GaB2 [P6/mmm], on the lattice of AlB2 by DFT (LDA) => density of states within about 0.2 eV of the Fermi level 0.138 states/eV per atom
rhombohedral magnesium cadmium zinc telluride MgCdZn3Te5 [R3m, no. 160] by DFT (r2SCAN) => hole mass (harmonic mean over directions) 0.306 m_e
monoclinic intermetallic Cu3Sn2 [C2/m, no. 12] by DFT (r2SCAN) => volume 16.9 Å³ per atom
tetragonal intermetallic Zr2MnRh [P4/mmm, no. 123] by hybrid DFT (HSE06) => volume 16.7 Å³ per atom
Ba2AgO2F [R-3m] by DD-RSH-CAM => computed band gap 5.58 eV
monoclinic magnesium zinc cadmium sulfide Mg4ZnCdS6 [C2/m, no. 12], at 10 GPa by DFT (PBEsol) => volume 15.9 Å³ per atom
Mg2CuAl [Amm2] by hybrid DFT (HSE06) => density of states within about 0.2 eV of the Fermi level 0.263 states/eV per atom, mean Fermi velocity 9.987 10⁵ m/s
monoclinic cesium lithium indium iodide Cs2LiInI4 [P2/m, no. 10] by DFT (PBEsol) => mean electron mass 0.51 electron masses
Cu2Al2S3Te [C2] by DFT (r2SCAN) => lowest optical phonon at the zone centre (negative if imaginary) 72.53 cm⁻¹, mean electronic relative permittivity 6.747, long-wavelength refractive index (mean over directions) 2.598
orthorhombic Sn3Si6C [Imm2, no. 44], at 4 GPa by OFR2 => computed band gap 0.00 eV
rhombohedral intermetallic EuIrCuZn [R3m, no. 160] by hybrid DFT (HSE06) => lowest optical phonon at the zone centre (negative if imaginary) 58.60 cm⁻¹
monoclinic intermetallic Ti4Co7Ni [P2/m, no. 10] by hybrid DFT (HSE06) => energy of formation 0.22 eV per atom